hexagonal tungsten monocarbide (No. 187) | r2SCAN+rVV10//rev-vdW-DF2 (remark: not checked against measurements) | ΔfH at T = 298 K within the harmonic approximation -0.228 eV atom⁻¹
gas-phase NH2⁺ formation via e⁻ + NbO(NH2) → NbO + NH2⁺ + 2e⁻ | PBE0-D3(BJ)//ωB97X-D3(BJ) (remark: not checked against measurements) | 0 K thermochemical threshold energy 14.60 eV